DFT results

* clean monoclinic ZrO2(-111) surface, surface Zr atom (bonded to 6 O, and to O of the adsorbate; 1.2 Å below the adsorbate-free surface's top heavy atom) beside reacted H2O (split into OH (on Zr) and H (on O)), adsorbed at an areal density of 0.75/nm²: PBEsol ΔSCF on r2SCAN+rVV10 geometries (remark: its lab check passed, but had no case like this; other products may be lower; less sure for a transition metal in a compound) core-level Zr 3d5/2 binding-energy shift (relative to the substrate's own line) -0.16 eV